| Compound | Symmetry | Theory | Density of states within about 0.2 eV of the Fermi level [states/eV per atom] | Shear modulus (Hill average) [GPa] | Young's modulus (Hill average) [GPa] | Poisson's ratio (Hill average) | Longitudinal speed of sound in a polycrystal [km/s] | Transverse speed of sound in a polycrystal [km/s] |
|---|---|---|---|---|---|---|---|---|
| W2Mo2Ru3Pt | Cmm2 | DFT (PBEsol) | 0.925 | 142.3 | 371.1 | 0.304 | 5.787 | 3.071 |